At the r2SCAN+D3(BJ) level, Sb1 Si1 Te3 [R-3, No. 148] shows a formation energy of -0.1 eV per atom. According to r2SCAN, a neutral Sb vacancy (3-fold site) in Sb3O4Cl [P2/c] (32-atom cell) has a net spin moment of the cell of 1 μB and a largest spin moment on one atom of 0.142 μB. At the r2SCAN level, Co3 Cu5 Pt1 [Fmm2, No. 42] (remark: doubtful) shows a density of states within about 0.4 eV of the Fermi level of 0.680 states/eV per atom. At the AM05 level, Mg1 N2 Ti1 [Pnma, No. 62] (remark: doubtful: it includes the strain energy of another functional's geometry) shows a formation energy of -1.3 eV per atom. According to HSE06, C1 Pb3 [Pmmn, No. 59] has a density of states within about 0.4 eV of the Fermi level of 0.362 states/eV per atom. According to mBEEF, Sc_Bi in tetradymite-type Bi2Te2Se (1-in-14 replacement) (remark: doubtful: it includes the strain energy of another functional's geometry) has a substitution energy of -3.3 eV. According to HSE06, Br1 F2 Rb1 [R-3m, No. 166] has a lattice constant a of 4.596 Å and a lattice constant c of 18.35 Å. According to PBEsol, a thin (110)-oriented layer of Au2 La8 Pt1 (thickness ≈ 10 Å, indices referred to the ordered cell) has a density of states within about 0.2 eV of the Fermi level of 1.369 states/eV per atom. At the LDA level, the (10-10) surface of Cu1 In2 Ni2 [P-3m1, No. 164] (7.1 Å slab) (remark: doubtful) shows a density of states within about 0.2 eV of the Fermi level of 0.578 states/eV per atom. At the HISS level, Ga1 Ge3 Mn8 [Amm2, No. 38] shows a calculated band gap of 0.0 eV. According to r2SCAN, neutral Va_Rh in B1 Ca2 Rh6 [Fm-3m, No. 225] (36 atoms per supercell) has a mean outward shift of the defect site's first shell of neighbours of 0.002 Å and a largest shift of a host atom of 0.182 Å. According to EV93, Sn substituting for Ge in wurtzite-stannite Cu2HgGeS4 [Pmn21] (1 in 4) has a calculated widest gap near the Fermi level of 0.372 eV and a calculated gap between filled and empty levels of 0.372 eV. When undoped Cu2HgGeS4 (high-temperature orthorhombic, Pmn21) is measured, the band gap is 1.6 eV. According to EAM (force field), the (110) surface of Mo1 Ta2 [I4/mmm, No. 139] (9.1 Å slab) has a surface energy of 2.1 J/m². At the BLYP level, Sc4C2SSe [P-6m2] shows a density of states within about 0.4 eV of the Fermi level of 0.095 states/eV per atom. According to r2SCAN, the (001) surface of AuAsTe [C2/m] (6.6 Å film) has a mean distance to the nearest neighbour of 2.549 Å, a distance between the film's outermost nuclei of 4.745 Å and a shortest distance between two atoms of 2.473 Å. According to PET-OMAD-S (machine-learned potential), the (010) surface of Bi1 Ga1 Se3 [P2_1/m, No. 11] (15.6 Å slab) (remark: doubtful: the cells may differ in a second way, such as a distortion that only some of them made, so their differences needn't come from the stated change) has a surface energy of 0.2 J/m². At the DD-RSH-CAM level, S_O in zircon-type LuVO4 [I4_1/amd, No. 141] (1-in-24 replacement) shows a calculated widest gap near the Fermi level of 4.822 eV and a calculated gap between filled and empty levels of 4.822 eV. When undoped LuVO4 (I41/amd) is measured, the band gap is 3.8 eV (single crystal). At the WC level, Sc5Pd4Al [P4/mmm] (remark: doubtful: it includes the strain energy of another functional's geometry) shows a formation energy of -0.8 eV per atom. According to r2SCAN, Mg2 S1 Se1 Te2 Zn2 [P-4, No. 81] has a volume of 27 Å³ per atom. At the r2SCAN+D3(BJ)-ATM level, neutral Ga_Al (site 3 of 3) in Al3 Ga2 In3 P8 [Pm, No. 6] (relative to the pure elements, supercell of 32 atoms) shows a formation energy of 0.4 eV. At the r2SCAN level, BaLaPd2Ga2 [P-3m1] shows a density of states within about 0.2 eV of the Fermi level of 0.676 states/eV per atom. According to GW (G0W0@PBEsol), neutral Zn_Ca (site 1 of 2) in Ca3 O4 Zn1 [Pmn2_1, No. 31] (32 atoms per supercell) has a calculated widest gap near the Fermi level of 3.676 eV and a calculated gap between filled and empty levels of 3.676 eV. At the r2SCAN level, neutral Cu_Ag (next to 6 Ag and 6 Cu) in Ag5 Cu4 [P31m, No. 157] (27 atoms per supercell) shows a mean outward shift of the defect site's first shell of neighbours of -0.054 Å and a largest shift of a host atom of 0.124 Å. According to HSE06, the (10-10) surface of Ga2 Mn1 Ni3 [P-3m1, No. 164] (7.0 Å slab) (remark: doubtful: the cells may be in different spin or electronic states, so their differences needn't come from the stated change) has a work function of 4.5 eV. According to SevenNet-l3i5 (machine-learned potential), Np2SO [P4/mmm] has a bulk modulus of 116 GPa. At the MACE-MPA-0 (machine-learned potential) level, the (100) surface of Hf1 P1 V2 [Cmcm, No. 63] (8.3 Å slab) shows a surface energy of 2.4 J/m². At the HSE06 level, AlBPSb [P3m1] shows a lattice constant a of 3.754 Å, a lattice constant c of 6.336 Å, a density of 4.092 g/cm³, a mean distance to the nearest neighbour of 2.156 Å and a mean distance from Al to its 4 nearest neighbours of 2.423 Å. According to HSE06, C_O (site 3 of 4) in O5 Ta1 V1 [Pnma, No. 62] (1-in-20 replacement) has a lattice constant a of 11.97 Å, a lattice constant b of 5.545 Å, a lattice constant c of 7.002 Å, a mean distance from the doped site to its nearest neighbour of 1.861 Å and a change in volume per atom of 1.561 %. According to r2SCAN, Fe5 Mn1 Ni6 [Cm, No. 8] (remark: doubtful: the reference from which the result counts may be unsound) has an energy of mixing from NiFe and NiMn in the P2/m structure of 10.55 meV/atom. At the HSE06 level, CsMnVCl6 [P312] shows a net magnetic moment of 0.8 μB per atom. At the HSE06 level, Cr1 V5 W2 [I4/mmm, No. 139] shows a calculated band gap of 0.0 eV. According to PBEsol, the (110) surface of Mo1 Nb2 V1 [F-43m, No. 216] (8.9 Å slab) has a surface energy of 2.5 J/m².